| Crystal | Space group | Functional | Average nearest-neighbor distance at the 4-coordinate Si site [angstrom] |
|---|---|---|---|
| Cd2Si2BiAs3 | #5 | r²SCAN | 2.451 |